Calculated properties

Calculations on a ZrSeS/Mo₀.₇₅W₀.₂₅S₂ van der Waals heterostructure with r2SCAN+rVV10 with HSE06 band edges (remark: this method failed a lab check: barrier for holes) yield a valence band discontinuity ΔEv (positive if higher in Mo₀.₇₅W₀.₂₅S₂) of 0.061 eV.

With r2SCAN with HSE06 band edges, we obtain for AuCu deposited on ZnO(0001) (remark: this method failed its lab check) an n-type Schottky barrier height of 0.39 eV and a p-type Schottky barrier height of 2.11 eV.

With r2SCAN with HSE06 band edges, we obtain for Pt₃Pb deposited on InP(001) (remark: this method failed its lab check) an n-type Schottky barrier height of 0.43 eV and a p-type Schottky barrier height of 0.91 eV.

With r2SCAN+rVV10 with HSE06 band edges, we obtain for Sb(0001) deposited on PbF₂(110) an n-type Schottky barrier height of 2.63 eV.

With r2SCAN+rVV10, we obtain for Bi₄Se₃(0001) [R-3m] on a MoS₂(0001) [R3m] substrate a shortest interatomic distance across the interface of 3.44 Å and a dipole potential step across the interface of -0.35 eV.

With a dielectric-dependent hybrid+SOC, we obtain for a SrSnO₃/LaScO₃ heterostructure, pseudomorphic on K₀.₅Na₀.₅Ta₀.₂₅Nb₀.₇₅O₃(001) a valence band discontinuity ΔEv (positive if higher in SrSnO₃) of -0.873 eV, a computed Eg(SrSnO₃) of 4.612 eV and a computed Eg(LaScO₃) of 6.213 eV.

With a dielectric-dependent hybrid+SOC, we obtain for BaTiO3/NaNbO3 on KTaO3(001) (remark: this method failed a lab check: barrier for electrons) a conduction band discontinuity ΔEc (positive if higher in NaNbO₃) of -0.125 eV.

With DFT-r2SCAN, we obtain for TaV₂ deposited on AlN(0001) an interfacial energy of 2.28 J/m².

Calculations on an AlGaN (Al content 18.75%)/In₀.₁₂₅Al₀.₇₅Ga₀.₁₂₅N heterostructure, pseudomorphic on GaN(0001) with HSE06+SOC (remark: this method failed a lab check: barrier for holes) yield a valence band discontinuity ΔEv (positive if higher in Al₀.₁₈₇₅Ga₀.₈₁₂₅N) of 0.218 eV.

With r2SCAN+rVV10, we obtain for ScGe₂(010) [Cmcm] on a SrBi₂Ta₂O₉(100) [Cmc2₁] substrate (remark: this method failed a lab check: work of separation) a work of separation of 2.43 J/m².

Calculations on P63/mmc Hf(10-11) on P-62m Pd2Si(11-21) with r2SCAN+rVV10 yield a work of separation of 4.11 J/m², a shortest interatomic distance across the interface of 2.69 Å and a contact potential difference Φ(Hf) − Φ(Pd₂Si) of -0.99 eV.

With DFT-r2SCAN, we obtain for an interfacial In_Ge or In_Si defect in the Si₀.₅Ge₀.₅/Si(001) heterostructure (impurity sheet density 0.84×10¹⁴ cm⁻²) (remark: the alloy is an ordered stand-in) an energy change on moving the impurity from bulk silicon to the interface of -0.24 eV and an interface segregation energy with respect to a bulk-like site in Si₀.₅Ge₀.₅ of 0.08 eV.

With r2SCAN+rVV10 with dielectric-dependent hybrid r2SCAN band edges, we obtain for an AlP(110) [F-43m]/ZnSnP₂(110) [I-42d] stack, fit 4 (remark: this method missed its lab check) a valence band discontinuity ΔEv (positive if higher in AlP) of -0.96 eV and a conduction band discontinuity ΔEc (positive if higher in AlP) of -0.19 eV.

With r2SCAN+rVV10, we obtain for SnO₂(110) [P4₂/mnm] on an InGaO₃(10-12) [P6₃/mmc] substrate a work of separation of 2.36 J/m², a shortest interatomic distance across the interface of 1.99 Å and a dipole potential step across the interface of -0.66 eV.

With r2SCAN+rVV10, we obtain for CoGe(100) [C2/m] on a Sn(100) [I4₁/amd] substrate a work of separation of 1.87 J/m², a shortest interatomic distance across the interface of 2.58 Å and a contact potential difference Φ(CoGe) − Φ(Sn) of 0.65 eV.

With a dielectric-dependent hybrid+SOC, we obtain for a PbSn₀.₇₅Ti₀.₂₅O₃/Sr₀.₅Pb₀.₅Hf₀.₂₅Ti₀.₇₅O₃ heterostructure, pseudomorphic on PbSn₀.₇₅Ti₀.₂₅O₃(001) a valence band discontinuity ΔEv (positive if higher in PbSn₀.₇₅Ti₀.₂₅O₃) of -0.250 eV, a computed Eg(PbSn₀.₇₅Ti₀.₂₅O₃) of 3.455 eV and a computed Eg(Sr₀.₅Pb₀.₅Hf₀.₂₅Ti₀.₇₅O₃) of 2.704 eV.